Computed values

Within PBEsol ΔSCF on r²SCAN+rVV10 geometries, a C atom (bonded to O and Mo, and to O of the surface) of intact adsorbed Mo(CO)6 on clean hexagonal La₂O₃(0001) (adsorption density 0.83 nm⁻²) (remark: not checked against measurements; a bond of the surface opens; a little less sure, as it converged slowly) is found to have a core-level C 1s binding-energy shift (relative to C bonded to O and Mo in gaseous hexacarbonylmolybdenum) of -2.07 eV.

An O atom (neighbours Ga at 1.81 Å (which has 4 O), Zn at 1.88 Å (4 O), Zn at 2.06 Å (5 O)) in non-crystalline Ga-Zn oxide of metal composition Ga:Zn = 1:2 (defect-free, quenched sample 6, rearranged to a lower-energy structure, broadened by 1 eV, energy axis aligned to the experimental ZnO peak) was studied in r²SCAN with a full core hole (remark: such values missed their lab check; a learned potential made the glass), where its onset of the O K-edge absorption (where the cross-section reaches 0.25 Mb) equals 531.98 eV, its centroid of the O K-edge absorption (over 528 to 548 eV) equals 538.75 eV, its peak energy of the O K-edge absorption (1st of 4 peaks) equals 534.4 eV, its peak energy of the O K-edge absorption (2nd of 4 peaks) equals 537.0 eV, its peak energy of the O K-edge absorption (3rd of 4 peaks) equals 540.9 eV and its peak energy of the O K-edge absorption (4th of 4 peaks) equals 543.9 eV.

Within harmonic transition-state theory on optB88-vdW//rev-vdW-DF2, the Ir(cod)(Cp)* + O* → Ir(cyclo-CCH₂CH₂CHCHCH₂CH₂CH)(Cp)* + OH* step on Ir(111) (cod: 1,5-cyclooctadiene) (remark: the same calculation in rev-vdW-DF2 missed its lab check on barriers; an adsorbate's ring lies on the surface, and has nearly left its metal; a lower path, on which other bonds change too, may exist) is found to have a log10 of the backward rate constant in s⁻¹ (300 °C, per site at unit coverages) of -10.7.

tin-doped anatase TiO₂ (I41/amd), 3.12% Ti-site substitution, 9.1×10²⁰ cm⁻³ (periodically repeated neutral dopants, lattice constants fixed at the undoped r2SCAN values, no SOC) was studied in LAK on r²SCAN geometries (remark: not checked against measurements), where its computed band gap of the undoped host equals 2.745 eV and its computed gap between the doped cell's filled and empty bands (at the sampled k-points) equals 2.792 eV.

Within rev-vdW-DF2, the reaction C2H2* → 2 CH* on Si-terminated ZrSi2(021) (axes c < a < b) (remark: this method missed its lab check) is found to have an activation barrier from the adsorbed reactant of 1.18 eV and an energy of the transition state relative to the gas-phase reactant of -1.36 eV.

Within LAK on r²SCAN geometries, an O atom (bonded to 1 Ga and 3 Zn; to 1 Ga and 2 Zn without the defect; 3.97 Å from the defect) at interstitial H (charge +1; as a hydroxyl; nearest metals Ga at 2.3 Å, Ga at 2.6 Å, Ga at 2.7 Å, Ga at 3.1 Å and Ga at 3.3 Å) in non-crystalline Ga-Zn oxide of metal composition Ga:Zn = 2:1 (remark: such values missed their lab check; a learned potential made the glass; includes a lasting rearrangement of the glass; the sign means little, as η is near 1) is found to have a quadrupole coupling C_Q of ¹⁷O of -3.22 MHz.

a free-standing (100) film of 6 cation layers cut from antipolar orthorhombic (Pbca) HfO2 (indexed on a 10.0 × 5.2 × 5.0 Å cell, with 2 NH3 taken up on each face per 26 Å² cell) was studied in r²SCAN+rVV10 (remark: not checked against measurements), where its surface stress along the cell's 5.04 Å edge (positive if tensile) equals -1.85 N/m and its surface stress perpendicular to the cell's 5.04 Å edge (positive if tensile) equals -0.83 N/m.

Within HSE06 hybrid DFT, interstitial Pt in 1T-HfS₂ [P3̄m1, No. 164] is found to have a distance from the Pt atom to its nearest neighbour, S (charge +4) of 2.41 Å, a distance from the Pt atom to its nearest neighbour, S (charge +3) of 2.41 Å, a distance from the Pt atom to its nearest neighbour, S (charge +2) of 2.38 Å and a distance from the Pt atom to its nearest neighbour, S (charge 0) of 2.34 Å.

Within r2SCAN meta-GGA, an O atom (bonded to 1 Ga and 3 Zn; 3.55 Å from the defect) at an O vacancy holding two H (charge +2; as one H on metal and a hydroxyl; the missing O was bonded to 4 Zn; nearest metals Zn at 1.8 Å, Zn at 2.1 Å, Zn at 2.7 Å, Zn at 2.9 Å and Ga at 3.5 Å) in amorphous 1:3:6 indium-gallium-zinc oxide (remark: such values missed their lab check; a learned potential made the glass) is found to have a quadrupole coupling C_Q of ¹⁷O of 1.76 MHz and a field-gradient asymmetry η of 0.17.

Sc-terminated ScSi(010) with one Si atom replaced by Sc at a depth of 0.4 Å (b > a > c) was studied in rev-vdW-DF2 (remark: this method missed its lab check on pure metals; run without spin, though it may be magnetic), where its substitution energy (Sc taken from solid Sc, Si returned to solid Si) equals 2.53 eV.

Au diffusion by exchange with a vacancy in WC [P6̄m2, No. 187] (substituting for C, as a complex with a vacant C site) was studied in PBEsol on r²SCAN geometries (remark: the same calculation in r2SCAN missed its lab check; an upper bound), where its activation energy of diffusion at a fixed vacancy concentration equals 3.01 eV.

Within HSE06 hybrid DFT, a Cd substitutional on Ga next to a Mg substitutional on Ga in wurtzite GaN [P6₃mc, No. 186] (charge -1, spin 1/2, about Cs symmetry, nucleus: Cd with 4 N at 2.14 to 2.25 Å, part of the defect, 2.25 Å from the atom with the most spin) (remark: the isotropic part lacks core polarization) is found to have a principal ¹¹¹Cd hyperfine value (smallest in size) of 284 MHz, a principal ¹¹¹Cd hyperfine value (middle in size) of 437 MHz and a principal ¹¹¹Cd hyperfine value (largest in size) of 443 MHz.